HfRhGe (No. 62) by HSE06 hybrid DFT -> D(E) averaged from about 0.4 eV below to about 0.4 eV above E_F 0.488 states/eV per atom
La4Zn4Al3In (No. 6), uniaxial [100] strain of -2.25% by MGGAC -> D(E) averaged from about 0.4 eV below to about 0.4 eV above E_F 0.509 states/eV per atom
Mn5Ni6Al (No. 71) by DFT (PBEsol) -> D(E) averaged from about 0.4 eV below to about 0.4 eV above E_F 0.789 states/eV per atom, spin polarization P close to the Fermi level -35.42 %, maximum site-projected spin moment 3.402 Bohr magnetons
CaFe2B2 (I4/mmm) by DFT-LDA -> D(E) averaged from about 0.4 eV below to about 0.4 eV above E_F 0.761 states/eV per atom, G_Hill 60.88 GPa, Young's modulus E in the Hill approximation 148.9 GPa, highest zone-center phonon frequency of the computed cell 666.1 cm⁻¹, maximum site-projected spin moment 0.650 Bohr magnetons, magnetocrystalline anisotropy energy (positive for an easy axis) 0.000 meV per atom
La2BiTe (No. 67), (001) in-plane biaxial strain of +0.75% by HSE06 hybrid DFT -> D(E) averaged from about 0.4 eV below to about 0.4 eV above E_F 0.404 states/eV per atom, strain energy E_s 1.216 meV per atom, mean biaxial stress (tension positive) 0.739 GPa
U3O8 (P-31m), +3.6% shear strain between [1-100] and [11-20] by DFT (PBEsol) (remark: doubtful) -> D(E) averaged from about 0.4 eV below to about 0.4 eV above E_F 1.005 states/eV per atom, spin polarization P close to the Fermi level 62.65 %
La5Si2O12 (C2/m) by BLYP -> D(E) averaged from about 0.4 eV below to about 0.4 eV above E_F 0.549 states/eV per atom
Ag2C3S3 (P-1), on the lattice of Cu2C3S3 by WC -> D(E) averaged from about 0.4 eV below to about 0.4 eV above E_F 0.198 states/eV per atom
Pd2Cu13 (No. 2) by optB88-vdW -> D(E) averaged from about 0.4 eV below to about 0.4 eV above E_F 0.311 states/eV per atom
LuCu6Se8 (No. 225) by optB86b-vdW -> D(E) averaged from about 0.4 eV below to about 0.4 eV above E_F 0.339 states/eV per atom
Ti2NbCu12 (No. 87), external pressure of 5 GPa by r2SCAN meta-GGA -> D(E) averaged from about 0.4 eV below to about 0.4 eV above E_F 0.524 states/eV per atom
ReSnTeS2Se (Cm), -1.5% biaxial strain in the (010) plane by DFT (PBEsol) -> D(E) averaged from about 0.4 eV below to about 0.4 eV above E_F 0.413 states/eV per atom, strain energy E_s 2.895 meV per atom, mean biaxial stress (tension positive) -1.370 GPa
HfTiTl4Al6 (No. 121) by DFT (PBEsol) -> D(E) averaged from about 0.4 eV below to about 0.4 eV above E_F 0.486 states/eV per atom
Sc3Cu4Si4 (No. 71) by GAM -> D(E) averaged from about 0.4 eV below to about 0.4 eV above E_F 0.259 states/eV per atom
ThMn2Si2 (No. 139), ferromagnetic alignment by DFT (PBEsol) -> D(E) averaged from about 0.4 eV below to about 0.4 eV above E_F 0.715 states/eV per atom, spin polarization P close to the Fermi level -23.40 %, maximum site-projected spin moment 1.651 Bohr magnetons [measured: ThMn2Si2 (tetragonal, I4/mmm): ordered moment = 1.75 μB (for Mn)]
CoIrPt4Al8 (No. 12), (010) in-plane biaxial strain of -0.8% by optPBE-vdW -> D(E) averaged from about 0.4 eV below to about 0.4 eV above E_F 0.199 states/eV per atom